First-principles data

formula; space group; case; functional; surface formation energy [J/m^2]
Zr₃C₂Bi₃; C2/m, No. 12; (001) surface plane; DFT-r2SCAN; 0.1